Computed values

1. tetragonal Ta2CuAl5 intermetallic (space group P4/mmm), Zn incorporated on the Cu sublattice, 1 in 4: DFT (r2SCAN) a 3.809 Å, unit cell dimension c 8.547 Å, avg. dopant–NN distance (12 neighbors) 2.785 Å, volume change per atom 0.273 %